bare Mo(110) surface, surface Mo atom (bonded to 10 Mo, and to Br of the adsorbate; level with the adsorbate-free surface's top heavy atom; one of 4 alike) beside reacted TiBr4 (split into Br2Ti (on Mo) and 2 × Br (on Mo)), at a coverage of 0.89/nm² / PBEsol ΔSCF on r2SCAN+rVV10 geometries (remark: its lab check passed, but had no case like this; other products may be lower) / Mo 3d5/2 core-level binding energy relative to E_F (calibrated against one experimental peak) 227.71 eV / Mo 3d5/2 relative binding energy (substrate line set to zero) -0.18 eV
single Ag atom adsorbed on Al(111) at a biaxial strain of −3% / DFT-PBEsol (remark: the same calculation in r2SCAN+rVV10 missed its lab check on metal adatoms) / adsorption energy relative to the free atom (negative = bound) -2.337 eV
polar orthorhombic (Pca21) HfO2 with N on 3.12% of the anion sites and compensating vacancies on 1.56% of the O sites, (001) film at -2% biaxial strain, Hf32O61N2 cell, uniform polarization reversal with oxygen crossing the cation planes, through Pbcm / r2SCAN+rVV10 (remark: not checked against measurements) / polarization switching barrier 158.5 meV per formula unit / energy of the switched state referenced to the as-built state, dopants staying on the same sites 23.3 meV per formula unit / ferroelectric polarization P_s along c, half of the total reversal 2P_s 66.7 μC/cm²
zirconium carbide (space group Fm-3m), Zn replacing C (ZnC) / DFT-r2SCAN / Zn Bader charge -0.76 e / atomic magnetic moment of zinc 0 Bohr magnetons / trace of the relaxation volume tensor 11.5 Å³ / d_min(Zn-Zr) 2.56 Å
HfO2 (amorphous, 6.7 surface OH per nm²), S atom (bonded to O of the surface) of adsorbed atomic S, at a coverage of 0.84/nm² / HSE06 ΔSCF on r2SCAN+rVV10 geometries (remark: its lab check passed, but had no case like this; one small patch, and a learned potential made the glass; a bond of the surface opens) / E_B(S 2p3/2) (adsorbate-free surface E_vac = 0, calibrated to one experimental line) 167.33 eV
alpha-gallium nitride, Mn–As defect pair (MnGa–AsN), charge -1, spin 5/2, about C3v symmetry, nucleus: As with 3 Ga at 2.25 Å and 1 Mn at 2.35 Å, part of the defect, 2.35 Å from the atom with the most spin / DFT-HSE06 (remark: the isotropic part lacks core polarization; in a test radical the isotropic part was over 25% off the all-electron value) / ⁷⁵As hyperfine principal component A_1 (ordered by increasing magnitude) 36.4 MHz / ⁷⁵As principal hyperfine coupling constant of intermediate magnitude 36.4 MHz / ⁷⁵As hyperfine principal component A_zz (largest in magnitude) 39.3 MHz
bare TiO2 anatase (101) surface, surface Ti atom (bonded to 5 O, and to O of the adsorbate; 0.8 Å below the adsorbate-free surface's top heavy atom) beside intact adsorbed O3, at a coverage of 0.86/nm² / r2SCAN+rVV10 / shortest Ti-O bond distance 1.82 Å / largest bond length d(Ti–O) 2.04 Å / interatomic distance of the Ti-O bond (substrate to adsorbate) 2.33 Å
boron substituting for silicon with added hydrogen close to the interface between Si3N4 and Si(001), d_int = 3.8 Å (in Si, from interface #1) / DFT-HSE06 (remark: one site in one model; not checked against measurements) / ΔE_pass (molecular H2 reference, E_F at Si midgap, negative if exothermic) -0.06 eV